Task: estimate the hybrid DFT (HSE06) result for a neutral Te-on-S antisite (Te_S) (site 1 of 3) in Zn6S3Se2Te (Cm) (pure-element reservoirs, 36-atom supercell).
Answer: E_form 0.9 eV

Task: estimate the DFT (r2SCAN) result for a neutral V vacancy (site 1 of 5) in V12Al3Sn (Pmmm) (32-atom cell, from the pure elements).
Answer: E_form 2.6 eV

Task: estimate the LAK result for neutral H in an interstitial position (H_i) in FeSeS (P2_13) (pure-element reservoirs, 24-atom supercell) (remark: doubtful: it includes the strain energy of another functional's geometry).
Answer: E_form 2.3 eV

Q: What does SevenNet-l3i5 (machine-learned potential) give for a neutral Sn-on-Ge antisite (Sn_Ge) (site 1 of 2) in SnSiGe2 (C222) (pure-element reservoirs, 24-atom supercell)?
A: The E_form is 0.4 eV.

Task: estimate the DFT (r2SCAN) result for a neutral Cu interstitial (Cu_i) in Mg14CuAl (P-6m2) (pure-element reservoirs, 48-atom supercell).
Answer: E_form 0.3 eV

Q: What does MS0 give for a neutral Ta-on-As antisite (8-fold site) in TaAs2 (C2/m) (36-atom cell, Ta-rich) (remark: doubtful: it includes the strain energy of another functional's geometry)?
A: The E_form is 2.6 eV.

Q: What does hybrid DFT (HSE06) give for a neutral Bi-on-In antisite (Bi_In) (site 3 of 3) in AuInBi (P3m1) (pure-element reservoirs, 36-atom supercell) (remark: doubtful: it includes the strain energy of another functional's geometry)?
A: The E_form is 0.5 eV.

Task: estimate the DFT (r2SCAN) result for a neutral Cr-on-vanadium antisite (Cr_V) in TiVCrMn (F-43m) (pure-element reservoirs, 32-atom supercell).
Answer: E_form 0.5 eV

Q: What does hybrid DFT (HSE06) give for a neutral Hg vacancy (V_Hg) in SrHgO2 (R-3m) (pure-element reservoirs, 28-atom supercell) (remark: doubtful: it includes the strain energy of another functional's geometry)?
A: The E_form is 3.3 eV.

Task: estimate the DFT (PBEsol) result for neutral O in an interstitial position (O_i) in Cd5HgSe4Te2 (P3m1) (pure-element reservoirs, 36-atom supercell).
Answer: E_form -0.3 eV

Task: estimate the hybrid DFT (HSE06) result for a neutral P vacancy (V_P) in RbInP (C2/m) (pure-element reservoirs, 36-atom supercell) (remark: doubtful: it includes the strain energy of another functional's geometry).
Answer: E_form 2.3 eV

Task: estimate the PET-MAD-S 1.6 (machine-learned potential) result for a neutral Sc-on-Lu antisite (Sc_Lu) in YLuSc2O6 (R3) (pure-element reservoirs, 40-atom supercell).
Answer: E_form 0.2 eV

Task: estimate the DFT (r2SCAN) result for a neutral P vacancy (V_P) (site 2 of 6) in Ga3Al4P6Sb (R3m) (pure-element reservoirs, 42-atom supercell).
Answer: E_form 4.4 eV

Q: What does hybrid DFT (HSE06) give for a neutral Cu interstitial in In6ReO12 (R-3) (38-atom cell, from the pure elements)?
A: The E_form is 2.4 eV.

Q: What does hybrid DFT (HSE06) give for a neutral O interstitial (O_i) in Zr4CO (Pnc2) (pure-element reservoirs, 24-atom supercell) (remark: doubtful: it includes the strain energy of another functional's geometry)?
A: The E_form is -5.3 eV.

Q: What does TM give for a neutral Hf vacancy (V_Hf) in Hf2Ru6C (Fm-3m) (pure-element reservoirs, 36-atom supercell) (remark: doubtful: it includes the strain energy of another functional's geometry)?
A: The E_form is 6.5 eV.

Q: What does SevenNet-l3i5 (machine-learned potential) give for a neutral Fe-on-Mn antisite in MnFeCo2Ni4 (P4mm) (32-atom cell, from the pure elements)?
A: The E_form is 0.0 eV.

Q: What does r2SCAN+D3(BJ)-ATM give for a neutral Se-on-Hg antisite (Se_Hg) in HgGa2Se3Te (P1) (pure-element reservoirs, 35-atom supercell) (remark: doubtful: it includes the strain energy of another functional's geometry)?
A: The E_form is 1.7 eV.

Q: What does rev-vdW-DF2 give for a neutral In vacancy in AgCu3In (P-1) (30-atom cell, from the pure elements) (remark: doubtful: it includes the strain energy of another functional's geometry)?
A: The E_form is 1.0 eV.

Task: estimate the hybrid DFT (HSE06) result for a neutral Ti vacancy (V_Ti) in Ti3In (Pm-3m) (In-rich environment, 32 atoms per supercell) (remark: doubtful: it includes the strain energy of another functional's geometry).
Answer: E_form 1.7 eV

Task: estimate the DFT (PBEsol) result for a neutral S-on-Ni antisite in NiAgS4 (P2/c) (24-atom cell, from the pure elements).
Answer: E_form 1.6 eV

Q: What does DFT (r2SCAN) give for a neutral Na interstitial (Na_i) in Na2Ga2GeS6 (Fdd2) (pure-element reservoirs, 44-atom supercell)?
A: The E_form is -0.2 eV.

Task: estimate the hybrid DFT (HSE06) result for a neutral O vacancy (V_O) (site 1 of 4) in MgZn6O7 (Imm2) (pure-element reservoirs, 28-atom supercell) (remark: doubtful: it includes the strain energy of another functional's geometry).
Answer: E_form 5.0 eV

Q: What does DFT-LDA give for a neutral Se vacancy (V_Se) (next to 2 Cd and 2 Mg) in MgCd2SeTe2 (Cm) (pure-element reservoirs, 36-atom supercell) (remark: doubtful: it includes the strain energy of another functional's geometry)?
A: The E_form is 3.7 eV.

Task: estimate the r2SCAN+rVV10 result for a neutral N vacancy (next to 4 Nb and 2 Ti) in Ti2NbCN2 (I4mm) (54-atom cell, from the pure elements).
Answer: E_form 2.6 eV

Task: estimate the DFT (PBEsol) result for a neutral P-on-Ni antisite (P_Ni) in UNi2P2 (I4/mmm) (pure-element reservoirs, 25-atom supercell).
Answer: E_form 1.7 eV

Q: What does DFT (r2SCAN) give for a neutral O vacancy (V_O) (site 6 of 7) in BaCuP2O7 (P-1) (pure-element reservoirs, 44-atom supercell)?
A: The E_form is 4.5 eV.

Task: estimate the vdW-DF2 result for a neutral Se-on-S antisite in Sn2SSe3 (Pmn21) (24-atom cell, from the pure elements).
Answer: E_form 0.2 eV

Task: estimate the r2SCAN+rVV10 result for a neutral Pt vacancy (V_Pt) (next to 6 Te) in Pt5Se6Te4 (P-1) (pure-element reservoirs, 30-atom supercell).
Answer: E_form 2.4 eV

Task: estimate the DFT (PBEsol) result for a neutral Se-on-C antisite (Se_C) in Hf2CSe MAX phase (pure-element reservoirs, 32-atom supercell).
Answer: E_form 2.3 eV

Q: What does PET-OMat-S (machine-learned potential) give for a neutral Mg interstitial in Mg2Cd3ZnSe6 (Cm) (36-atom cell, from the pure elements)?
A: The E_form is 0.6 eV.

Task: estimate the PET-MAD-S 1.6 (machine-learned potential) result for a neutral Ga-on-In antisite (Ga_In) in famatinite-type InGa3N4 (pure-element reservoirs, 32-atom supercell).
Answer: E_form -1.1 eV